DFT results

According to HSE06 hybrid DFT, a Mn-on-Al substitution in corundum (Al2O3) (charge -1, spin 5/2, about C3 symmetry, nucleus: Al with 6 O at 1.83 to 2.02 Å, 2.82 Å from the atom with the most spin, mean of 3 alike) (remark: the isotropic part lacks core polarization) has a ²⁷Al isotropic hyperfine coupling constant of 0.24 MHz and a b(²⁷Al) = (A∥ − A_iso)/2 of 0.83 MHz. At the r²SCAN on HSE06 geometries level, an Os-on-Al substitution in AlN (charge 0, spin 1/2, about Cs symmetry, nucleus: Al with 4 N at 1.86 to 1.89 Å, 3.12 Å from the atom with the most spin, mean of 2 alike) (remark: the isotropic part lacks core polarization) shows a ²⁷Al isotropic hyperfine coupling constant of -12.6 MHz and a b(²⁷Al) = (A∥ − A_iso)/2 of 1.12 MHz.